{"formula": "SnPb5Se8", "sg": "C2/m", "xc": "DFT-LDA", "remark": "doubtful: it includes the strain energy of another functional's geometry", "energy relative to the composition-weighted average of Sn3Se4 and Pb3Se4 in their R-3m forms [meV atom⁻¹]": 14.36}
{"formula": "PbSn5Se8", "sg": "C2/m", "xc": "rVV10", "remark": "doubtful: the cell and its end members may not have kept one structure", "energy relative to the composition-weighted average of Sn3Se4 and Pb3Se4 in their R-3m forms [meV atom⁻¹]": 2.174}